DFT results

trigonal Mo1 Nb1 S6 W1 (No. 156); rev-vdW-DF2 (remark: doubtful: it includes the strain energy of another functional's geometry); heat of formation -1.06 eV atom⁻¹